Simulation summary

Within revTPSS, Zr3Co2Sn3 (P-62m) is found to have a DOS within ~0.2 eV of E_F of 0.711 states/eV per atom.
FePdNi6 (P4/mmm) was studied in GGA-PBEsol, where its DOS within ~0.2 eV of E_F equals 1.244 states/eV per atom, its DOS spin polarization near E_F equals -68.73 %, its maximum local spin moment equals 2.799 μB, its magnetocrystalline anisotropy energy (MAE, easy axis positive) equals -0.040 meV/atom, its magnetocrystalline anisotropy constant K (K > 0 for an easy axis) equals -0.581 MJ/m³ and its orbital contribution to the magnetic moment of the most magnetic element equals 0.050 μB.
Within rev-vdW-DF2, Ge3C2 (I-4m2) (at 4 GPa) is found to have a DOS within ~0.2 eV of E_F of 0.311 states/eV per atom.
Within vdW-DF3-opt2, La5Ag4Sn (P4/mmm) (+3.38% shear strain between [110] and [001]) is found to have a DOS within ~0.2 eV of E_F of 1.070 states/eV per atom.
ZrNb2Ti3Ge2Si (Amm2) (+1.2% biaxial strain in the (010) plane) was studied in r2SCAN meta-GGA, where its DOS within ~0.2 eV of E_F equals 0.308 states/eV per atom, its E_strained − E_unstrained equals 4.208 meV/atom and its ⟨σ_∥⟩ (tension positive) equals 3.415 GPa.
Within MS1, Sn3S3Se2Te (P3m1) is found to have a DOS within ~0.2 eV of E_F of 0.160 states/eV per atom.
MnFe2Pt (I-4m2) (on the lattice of MoFe2Pt) was studied in r2SCAN meta-GGA, where its DOS within ~0.2 eV of E_F equals 0.743 states/eV per atom, its average electron speed at the Fermi level equals 3.344 10⁵ m/s, its DOS spin polarization near E_F equals -61.79 % and its maximum local spin moment equals 3.805 μB.
RePd5 (Cmmm) (+2.4% biaxial strain in the (001) plane) was studied in HSE06 hybrid DFT, where its DOS within ~0.2 eV of E_F equals 0.602 states/eV per atom, its E_strained − E_unstrained equals 13.03 meV/atom and its ⟨σ_∥⟩ (tension positive) equals 5.526 GPa.
FePtNi3 (Cmcm) (on the lattice of FeCoNi3) was studied in SOGGA, where its DOS within ~0.2 eV of E_F equals 0.989 states/eV per atom, its DOS spin polarization near E_F equals -37.16 % and its maximum local spin moment equals 2.685 μB.
Within r2SCAN meta-GGA, TiCu2Al (P6_3/mmc) (+1.5% biaxial strain in the (0001) plane, other dimensions held) is found to have a DOS within ~0.2 eV of E_F of 0.403 states/eV per atom, an E_strained − E_unstrained of 6.170 meV/atom and a ⟨σ_∥⟩ (tension positive) of 5.005 GPa.
Within WC, CrMo3 (Fm-3m) (at 5 GPa) is found to have a DOS within ~0.2 eV of E_F of 0.607 states/eV per atom.
LuZr8 (P6/mmm) was studied in v2-sregTM, where its DOS within ~0.2 eV of E_F equals 0.699 states/eV per atom.
NbWGe2Si2 (C2/m) (at 10 GPa) was studied in GGA-PBEsol, where its DOS within ~0.2 eV of E_F equals 0.247 states/eV per atom.
Within GGA-PBEsol, W5Sn (Cmmm) is found to have a DOS within ~0.2 eV of E_F of 0.753 states/eV per atom.
V3FeN (Cmcm) was studied in BEEF-vdW, where its DOS within ~0.2 eV of E_F equals 1.039 states/eV per atom.
Within GFN1-xTB (tight binding), MoS2 (R-3m) (remark: doubtful: it relaxed to a cell whose proportions differ from the given one's by over 8%) is found to have a DOS within ~0.2 eV of E_F of 0.590 states/eV per atom, an average electron speed at the Fermi level of 2.697 10⁵ m/s, an arithmetic mean of the Voigt and Reuss shear moduli of 11.01 GPa, a VRH-averaged elastic modulus E of 29.97 GPa, an elastic stiffness coefficient c11 of 67.92 GPa and an elastic stiffness coefficient c12 of 18.09 GPa. Experimentally, MoS2 (phase not stated) has a Young's modulus of 270 GPa (single and few-layer).
Nb3Si2 (P4/mbm) (-2% biaxial strain in the (110) plane) was studied in MN15-L, where its DOS within ~0.2 eV of E_F equals 0.654 states/eV per atom.
B2 RuSi was studied in HSE06 hybrid DFT (remark: doubtful: the k-mesh, or the interpolation on it, may be too coarse), where its DOS within ~0.2 eV of E_F equals 0.064 states/eV per atom.
Within MGGAC, BaVMnP2 (I-4m2) (remark: doubtful) is found to have a DOS within ~0.2 eV of E_F of 0.292 states/eV per atom, a DOS spin polarization near E_F of -60.94 % and a maximum local spin moment of 3.492 μB.
Within DFT-LDA, HgIrLi2 (I4/mmm) is found to have a DOS within ~0.2 eV of E_F of 0.336 states/eV per atom.
Within HSE06 hybrid DFT, NaCl-type GaTe is found to have a DOS within ~0.2 eV of E_F of 0.344 states/eV per atom and an average electron speed at the Fermi level of 13.04 10⁵ m/s.
Within r2SCAN meta-GGA, Ag6InSn (P-6m2) is found to have a DOS within ~0.2 eV of E_F of 0.287 states/eV per atom.
Within optB88-vdW, rock-salt HgSe (Fm-3m) (started as rocksalt) is found to have a DOS within ~0.2 eV of E_F of 0.581 states/eV per atom and an average electron speed at the Fermi level of 5.776 10⁵ m/s.
Within r2SCAN meta-GGA, Zr6W (R-3) is found to have a DOS within ~0.2 eV of E_F of 1.195 states/eV per atom.
Within r2SCAN meta-GGA, C11b Cr2Al (+2% uniaxial strain along [100]) is found to have a DOS within ~0.2 eV of E_F of 0.790 states/eV per atom, an average electron speed at the Fermi level of 2.959 10⁵ m/s, an E_strained − E_unstrained of 4.528 meV/atom and a uniaxial normal stress (compression negative) of 5.729 GPa.
Within HSE06 hybrid DFT, PuGa (P4/mmm) (remark: not the ground state) is found to have a DOS within ~0.2 eV of E_F of 0.561 states/eV per atom, a DOS spin polarization near E_F of 31.73 % and a maximum local spin moment of 5.072 μB.
Nb3Au2 (I4/mmm) (+3% uniaxial strain along [001]) was studied in HSE06 hybrid DFT, where its DOS within ~0.2 eV of E_F equals 0.507 states/eV per atom.
gamma-TiCu (P4/nmm) (+1.5% shear strain between [001] and [100]) was studied in HSE06 hybrid DFT, where its DOS within ~0.2 eV of E_F equals 0.436 states/eV per atom, its average electron speed at the Fermi level equals 4.743 10⁵ m/s, its E_strained − E_unstrained equals 0.907 meV/atom and its shearing stress equals 1.241 GPa.
V3B4 (Immm) (+3% uniaxial strain along [001]) was studied in r2SCAN+rVV10, where its DOS within ~0.2 eV of E_F equals 0.397 states/eV per atom.
BaAg2As2 (I4/mmm) was studied in GGA-PBEsol, where its DOS within ~0.2 eV of E_F equals 0.401 states/eV per atom.
ZrHg2Sb (I-4m2) was studied in MS-PBEl, where its DOS within ~0.2 eV of E_F equals 0.481 states/eV per atom and its average electron speed at the Fermi level equals 4.862 10⁵ m/s.
Ti4TaC5 (I4/m) (at 15 GPa) was studied in r2SCAN+SOC, where its DOS within ~0.2 eV of E_F equals 0.192 states/eV per atom.